Calculations on a zinc atom occupying a gold lattice site in Pd-Au compound PdAu [C2/m] (1/18 substitution) with r2SCAN+SOC yield a density of states within about 0.4 eV of the Fermi energy of 0.730 states/eV per atom.

Calculations on a neutral zirconium-on-lanthanum antisite defect in lanthanum zirconium oxide (La$_{6}$ZrO$_{12}$) [R$\bar{3}$] (calculated in a cell of 38 atoms) with r2SCAN+rVV10 yield a density of states within about 0.4 eV of the Fermi energy of 0.938 states/eV per atom.

Calculations on an antimony atom occupying a tin lattice site (7-fold site) in Co-Sn compound Co$_{3}$Sn$_{7}$ [Im$\bar{3}$m] (1/28 substitution) with MS0 yield a density of states within about 0.4 eV of the Fermi energy of 0.447 states/eV per atom.

Calculations on the Ti-Cu compound TiCu$_{4}$ [Pnma] with HSE yield a density of states within about 0.4 eV of the Fermi energy of 0.308 states/eV per atom.

With PBEsol+D3(BJ), we obtain for a lanthanum atom occupying a barium lattice site in barium silicide (BaSi$_{2}$) [R$\bar{3}$m] (1/8 substitution) (remark: doubtful) a density of states within about 0.4 eV of the Fermi energy of 0.330 states/eV per atom.

Calculations on the La-Ni-Bi compound La$_{4}$Ni$_{3}$Bi$_{8}$ [P$\bar{4}$m2] with GGA-PBEsol yield a density of states within about 0.4 eV of the Fermi energy of 0.685 states/eV per atom.

Calculations on a neutral molybdenum-on-tin antisite defect in V-Mo-Sn compound V$_{3}$Mo$_{3}$Sn$_{2}$ [R32] (calculated in a cell of 32 atoms) with r2SCAN+SOC yield a density of states within about 0.4 eV of the Fermi energy of 0.589 states/eV per atom.

With HSE, we obtain for Zn substituting for In in RhPdCuIn [F-43m] (12.5% Zn) a density of states within about 0.4 eV of the Fermi energy of 0.230 states/eV per atom.

With r²SCAN, we obtain for a neutral indium-on-antimony antisite defect in Ti$_{4}$InSbN$_{2}$ [P$\bar{6}$m2] (calculated in a cell of 32 atoms) a density of states within about 0.4 eV of the Fermi energy of 0.594 states/eV per atom.

With HSE, we obtain for a zinc atom occupying an aluminum lattice site (next to 6 Al and 8 Ru) in Ru-Cu-Al compound Ru$_{3}$CuAl$_{4}$ [Pmmm] (1/16 substitution) a density of states within about 0.4 eV of the Fermi energy of 0.200 states/eV per atom.

With r2SCAN+SOC, we obtain for an indium atom occupying a zinc lattice site (12-fold site) in Ag-Cu-Zn compound AgCu$_{4}$Zn$_{8}$ [C2/m] (1/16 substitution) a density of states within about 0.4 eV of the Fermi energy of 0.174 states/eV per atom.

With HSE, we obtain for a neutral potassium self-interstitial in cubic K$_{2}$IrBr$_{6}$ (calculated in a cell of 36 atoms) a density of states within about 0.4 eV of the Fermi energy of 0.578 states/eV per atom.